Formula  Space group  Functional  Remark  Result  lab value
CaAg2S2  I4_1/amd, tetragonal  HSE06 hybrid DFT  -  computed direct band gap 2.74 eV  -
delta-aluminium oxide hydroxide  Pmn2_1, orthorhombic  HSE06 hybrid DFT  -  computed direct band gap 7.88 eV; D_calc 3.53 g cm⁻³; signed distance to the hull of all other phases (positive above) 38 meV/atom  density = 3.533 g/cm³ (δ)
B2O3  P63  HSE06 hybrid DFT  -  computed direct band gap 7.88 eV  -
pucherite (bismuth vanadium tetraoxide)  -  HSE06 hybrid DFT  -  computed direct band gap 3.73 eV  -
Zn3NiS5  Pmn2_1, orthorhombic  r2SCAN+rVV10  -  computed direct band gap 0.56 eV  -
GeW2O7  P-1  r2SCAN meta-GGA  -  computed direct band gap 1.56 eV  -
CdMn3S4  P3m1, trigonal  r2SCANh  -  computed direct band gap 3.06 eV; D_calc 3.70 g cm⁻³; signed distance to the hull of all other phases (positive above) 9 meV/atom  -
CuNiCoSnS4  I-4  r2SCAN+rVV10  -  computed direct band gap 0.29 eV  -
MgB13H11  C2/m  HSE06 hybrid DFT  -  computed direct band gap 5.35 eV  -
Fe2W2O9  P2_1/m, monoclinic  HSE06 hybrid DFT  -  computed direct band gap 2.97 eV  -
BaTaO2N (BTON)  Pmc2_1, orthorhombic  HSE06 hybrid DFT  -  computed direct band gap 2.35 eV  -
YMg3AsP2  Pnma, orthorhombic  r2SCAN+rVV10  -  computed direct band gap 1.11 eV  -
Y2ZrN2S2  C2/m  r2SCAN+rVV10  -  computed direct band gap 1.96 eV  -
Ca2FeGaO5  Ima2  HSE06 hybrid DFT  -  computed direct band gap 3.31 eV  -
SrAg2O2  I4_1/amd, tetragonal  HSE06 hybrid DFT  -  computed direct band gap 2.67 eV; computed band gap with SOC 2.64 eV  -
Cu2ZnRuO4  C2/m  r2SCAN meta-GGA  -  computed direct band gap 0.51 eV  -
Sc2IrO5  Cm, monoclinic  HSE06 hybrid DFT  -  computed direct band gap 1.73 eV; D_calc 6.53 g cm⁻³  -
Ac2NI3  Pbcn, orthorhombic  HSE06 hybrid DFT  -  computed direct band gap 3.49 eV  -
ZnSnSiO5  P-1, triclinic  r2SCAN+rVV10  -  computed direct band gap 3.02 eV  -
BiOsWO7  P2_1, monoclinic  HSE06 hybrid DFT  -  computed direct band gap 1.79 eV; D_calc 8.21 g cm⁻³; signed distance to the hull of all other phases (positive above) 172 meV/atom  -
Hf2TiN4  R-3m, rhombohedral  r2SCAN meta-GGA  -  computed direct band gap 0.07 eV  -
Zr7CN8  P-1, triclinic  HSE06 hybrid DFT  -  computed direct band gap 1.34 eV  -
ErRuO4  P2_1/c, monoclinic  HSE06 hybrid DFT  4f levels left out  computed direct band gap 1.89 eV  -
Cs8CrAs14O4  C2, monoclinic  HSE06 hybrid DFT  -  computed direct band gap 1.15 eV; computed band gap with SOC 1.12 eV  -